DFT results

Compound, Symmetry, System, Functional, Remark, Result
MgPtPdAl, F-43m, "(110) surface, 4.4 Å film", r²SCAN+SOC, -, work function 4.21 eV
MnC4N6, P42/mnm, -, DFT (PBEsol), not the ground state, bulk modulus 30 GPa
KLiO, "Cmce, no. 64", "(110) facet, t_film = 12.8 Å", HISS, -, electron affinity 0.70 eV
Mg3Pd2RhY3, "P31m, no. 157", "neutral magnesium self-interstitial (Mg_i), supercell of 27 atoms", DFT (r2SCAN), -, largest shift of a host atom 0.680 Å
Mn2Pd3, "I4/mmm, no. 139", "(001) facet, t_film = 15.5 Å", DFT (r2SCAN), not the ground state, net magnetic moment 1.89 μB/atom
CO5Ti4, "C2/m, no. 12", "(100) facet, t_film = 12.2 Å", DFT (PBEsol), -, work function 3.46 eV
Cu3Au-type MnPt3, -, "(311) facet, t_film = 3.5 Å", hybrid DFT (HSE06), -, net magnetic moment 1.33 μB/atom
Ag4CuLa5, "P4/mmm, no. 123", "(101) facet, t_film = 7.2 Å", MACE-MPA-0 (machine-learned potential), -, surface energy 0.76 J/m2
Al2Ca3P4, "C2/c, no. 15", "lead substituting for aluminum (Pb_Al), on 1 of 8 sublattice sites", DFT (r2SCAN), -, substitution energy 3.06 eV
Ba3O4Pt, "I4/mmm, no. 139", -, hybrid DFT (HSE06), -, calculated widest gap near the Fermi level 3.111 eV; calculated gap between filled and empty levels 3.111 eV
BeSb2Sn, "I-42d, no. 122", "(110) facet, t_film = 14.9 Å", hybrid DFT (HSE06), -, electron affinity 4.41 eV
La2PtSn2, C2/m, -, DFT (PBEsol), -, lowest optical phonon at the zone centre (negative if imaginary) 45.98 cm⁻¹